r2SCAN, intrinsic part, bands filled at 300 K gives Nb3Cu in Pm-3n (remark: without its moments) a spin Hall conductivity (r2SCAN) of -274 ħ/e S/cm and a collinear spin Hall conductivity from r2SCAN with spins parallel to the spin current of 0 ħ/e S/cm. r2SCAN meta-GGA predicts that CaY2S3 in C2/m has a rigidity modulus of 54 GPa and a modulus of elasticity of 135 GPa.